Hf2N2Po (space group P-3m1, trigonal) was studied in r2SCAN+rVV10, where its ρ equals 11.72 g/cm³, its formation energy with respect to competing phases equals 69 meV per atom, its cohesive energy per atom equals 6.62 eV atom⁻¹ and its density of states at the Fermi level equals 0.16 per eV per atom.